Compound; Case; Method; Remark; net per-cycle Al growth at 200 °C [atoms/nm²]; net per-cycle Cu growth at 200 °C [atoms/nm²]
thermal ALD of CuAl2 on Al/Cu-terminated θ-CuAl2(101) from Cu(hfac)(cod), then AlI3, then H2; doses: 10 Pa for 2 s then 100 Pa for 10 s then 100 Pa for 10 s, with 5 s purges, cod: 1,5-cyclooctadiene, hfac: hexafluoroacetylacetonate; a mean-field microkinetic model on RPBE//rev-vdW-DF2 (worse than guessing on published processes); "this model missed its lab check; the precursor already loosens a ligand as it lands; the model has no sink for the precursor's carbon, so any that stays limits growth; saturation is unsure, as dense layers rebuild the surface; no growth of CuAl2, with solid C favoured; that may be false, as this functional puts deposition too far uphill; not yet steady"; -0.010; 0.00